Formula; Space group; Functional; Result
KNa2AcI6; R3; r2SCAN+rVV10; "⟨V_Bader⟩(K) 22.9 Å³; ⟨V_Bader⟩(Na) 10.2 Å³; ⟨V_Bader⟩(Ac) 27.5 Å³; ⟨V_Bader⟩(I) 58.2 Å³"
CsCuF5Pd; Imma; r2SCAN+U; "⟨V_Bader⟩(Cs) 35.4 Å³; ⟨V_Bader⟩(Cu) 8.7 Å³; ⟨V_Bader⟩(Pd) 18.1 Å³; ⟨V_Bader⟩(F) 14.1 Å³"
KO9P3Zn; R3; r²SCAN; "⟨V_Bader⟩(K) 19.9 Å³; ⟨V_Bader⟩(Zn) 8.5 Å³; ⟨V_Bader⟩(P) 3.0 Å³; ⟨V_Bader⟩(O) 16.5 Å³"
GeNa2O6U; P42/m; r²SCAN; "⟨V_Bader⟩(Na) 8.9 Å³; ⟨V_Bader⟩(U) 14.7 Å³; ⟨V_Bader⟩(Ge) 8.0 Å³; ⟨V_Bader⟩(O) 16.6 Å³"